First-principles data

crystal & space group & theory & result \\
\hline
CdIn2GeN4 & I-4 & r2SCAN & ρ$_{calc}$ 6.82 g/cm^3; energy relative to the most stable decomposition products 44 meV/atom; E$_{coh}$ per atom 3.67 eV atom⁻¹ \\
Pd$_4$Hg$_3$Cd(114) surface & I4/mmm & r2SCAN & surface energy per unit area 0.92 J/m2 \\
Co$_3$Ni & Pmma & r2SCAN & formation energy 0.00 eV atom⁻¹ \\
CoCuAl$_2$ & Cmme & r2SCAN & bulk modulus K 164 GPa \\
Ti$_{12}$Mo$_4$N$_{15}$ & P4/mmm & r2SCAN & shear modulus μ 187 GPa; Young's modulus (Y) 466 GPa \\
LiBiO$_2$(OH)$_2$ & C2/c & r2SCAN+rVV10 & shear modulus μ 24 GPa; Young's modulus (Y) 63 GPa \\
Tl$_2$TiF$_6$(10$\bar{1}$2) surface & P$\bar{3}$m1 & r2SCAN+U+rVV10 & surface energy per unit area 0.29 J/m2 \\
Ga$_2$Ti$_2$O$_7$(120) surface & P2$_1$/c & r2SCAN & surface energy per unit area 0.95 J/m2 \\
V$_{48}$Ga$_{15}$BC$_{15}$N & P1 & r2SCAN & formation energy -0.51 eV atom⁻¹ \\
TiMoCo$_2$Si$_2$ & Pmn2$_1$ & r2SCAN & volume 12.5 Å³/atom \\
Bi4Si3S12 & I-43d & r2SCAN & volume 25.4 Å³/atom \\
Y2CoOs3Si4 & P42/mcm & r2SCAN & ρ$_{calc}$ 9.43 g/cm^3; energy relative to the most stable decomposition products 3 meV/atom; E$_{coh}$ per atom 6.38 eV atom⁻¹; total DOS at the Fermi energy 0.43 per eV per atom \\